With r2SCAN, we obtain for the (F$_\text{i}$ + C$_\text{Si}$) complex in 4H-SiC (h configuration on the Si sublattice, M(q = 0) = 1 μ_B, M(q = -1) = 0 μ_B, with the q = -1 state metastable) (remark: one charge is never the lowest (negative U); the pair isn't bound at some charges; from an extrapolated curve; such barriers missed their lab check, and real ones can be far lower) a hole capture barrier E$_{b}$ (classical, CCD, initial charge state q = -1) of 0.53 eV.